Simulation summary

Compound	System	Functional	Remark	Bader charge of C (ground state) [e]	Bader charge of C (with the core hole, counting its charge) [e]	Adsorbate's gain of Bader electrons with the core hole (which overstates the charge transfer)	Range of the initial-state C 1s shifts over the like atoms (highest less lowest) [eV]
α-cristobalite SiO2(101) surface with 4.9 single silanol groups per nm²	C atom (in C9H21HfO3; bonded to H, O and 2 C; one of 3 alike) of the adsorbed product of the step O-H* + Hf(OiPr)4 → O-Hf(OiPr)3* + iPrOH, surface coverage 0.61 nm⁻²	r²SCAN on r²SCAN+rVV10 geometries	the product may have lower forms	0.57	-0.51	0.09	0.07